DFT results

Nb at the Mo/SiO2 coincidence phase boundary, (110) plane of Mo against the O-terminated (0001) plane of α-quartz SiO2, 1 solute per 1.19 nm², 17:6 surface unit cell match, twist angle 4.7°, SiO2 strain -0.9% and -4.3% / r²SCAN (remark: not checked against measurements; an idealized interface, with no sites tried inside the SiO2; the partner has distorted) / E_seg,min (from a bulk Mo substitutional site, negative if bound): -0.71 eV
an isolated pair of neutral Y and Hg atoms, lowest electronic state found, head-on collision, by centre-of-mass energy / scalar-relativistic Hartree-Fock (remark: not checked against measurements) / distance of closest approach r_0 at E = 1 eV: 2.674 angstrom / distance of closest approach r_0 at E = 3 eV: 2.277 angstrom / distance of closest approach r_0 at E = 10 eV: 1.889 angstrom / distance of closest approach r_0 at E = 30 eV: 1.556 angstrom / distance of closest approach r_0 at E = 100 eV: 1.233 angstrom / distance of closest approach r_0 at E = 300 eV: 0.976 angstrom